Compound	Case	Functional	Remark	Result
Bi_Pb substitutional defect at the 180° DW on (100) in tetragonal PbTiO$_3$	a and b locked to those of SrTiO$_3$, defect with q = +1 at (0, 0, 0) (non-polar parent cell, fractional), A$_{wall}$ = 65 Å² per defect	LDA on r2SCAN+rVV10 geometries	not checked against measurements; uncorrected for its images' field, which can attract the wall	E$_{bind}$ (defect–wall, positive when attractive) 0.014 eV; defect energy offset between the two domains, magnitude 0.002 eV
Si substituting for Hf at the 180° domain wall on (010) in ferroelectric orthorhombic (Pca2_1) HfO$_2$	same tetragonal distortion in both domains, no polar-layer offset, q = 0, defect at nonpolar parent coordinates (0, 0, 0), 53 Å² of DW per defect	LDA on r2SCAN+rVV10 geometries	not checked against measurements; the wall slides freely from some places; the wall is held partway through a step, so it depends on the defects' spacing	E$_{bind}$ (defect–wall, positive when attractive) 0.857 eV
N_O substitutional defect at the 180° DW on (100) in tetragonal PbTiO$_3$	a and b locked to those of SrTiO$_3$, defect with q = -1 at (0.5, 0, 0.5) (non-polar parent cell, fractional), A$_{wall}$ = 65 Å² per defect	HSE06 on r2SCAN+rVV10 geometries	not checked against measurements; uncorrected for its images' field, which can attract the wall	E$_{bind}$ (defect–wall, positive when attractive) 0.051 eV; defect energy offset between the two domains, magnitude 0.002 eV
V_O point defect at the 180° DW on (010) in o-HfO$_2$ (Pca2_1)	q = 0, O site (CN 4), defect at frac. coords. (0.25, 0.25, 0.25) of the nonpolar parent, Pbca-type DW with tetragonal mode flipped and polar layers in register, DW area 53 Å²/defect	PBEsol on r2SCAN+rVV10 geometries	not checked against measurements	E$_{bind}$ (defect–wall, positive when attractive) 0.012 eV; defect energy offset between the two domains, magnitude 0.000 eV